{"formula": "GeSnO3", "sg": "Pm-3m", "xc": "PET-OMAD-S (machine-learned potential)", "polycrystalline shear modulus in the Voigt-Reuss-Hill approximation [GPa]": 68.65, "VRH Young's modulus [GPa]": 181.2, "elastic stiffness c11 [GPa]": 306.7, "elastic stiffness c12 [GPa]": 97.92, "elastic stiffness c44 [GPa]": 51.54, "ν (Hill average)": 0.320}